DFT results

Compound & Symmetry & Case & Theory & Result & measured \\
\hline
ordered Hf0.5Zr0.5SiO4 & Pmm2, #25 & pressurized to 7.5 GPa & PBEsol & length of lattice vector a 3.093 Å; cell length b 3.502 Å; c 10.60 Å; calculated density 6.564 g cm⁻³; average nearest-neighbor distance 1.868 Å; mean distance between the silicon site and the 4 closest atoms 1.806 Å & - \\
NiAs-type MoN & P63/mmc & +1.5% biaxial strain in the (0001) plane & PBEsol & length of lattice vector a 2.875 Å; c 5.591 Å; calculated density 9.123 g cm⁻³; average nearest-neighbor distance 2.170 Å; shortest bond length from N to its first coordination sphere 2.170 Å; distance from nitrogen to the furthest atom in its first coordination sphere 2.170 Å & unstrained MoN (hexagonal): density 9.2 g/cm³ (298 K) \\